DFT results

At the PBEsol level, the (11-20) surface of InGaNAs in R3m (5.4 Å film) shows an ionization energy of 4.70 eV. At the r²SCAN+D4 level, the (110) surface of periclase (magnesium monoxide) (6.0-Å-thick slab) shows an ionization energy of 4.90 eV. As measured, MgO (Fm-3m) has an ionisation energy of 9.1 eV (UPS). At the r²SCAN+rVV10 level, a 2D sheet of CdI2-type germanium(II) iodide (thickness of 3 layers) shows an ionization energy of 5.96 eV. At the LDA level, the (010) surface of GaAlAs2 in Cm (8.0 Å film) shows an ionization energy of 5.23 eV.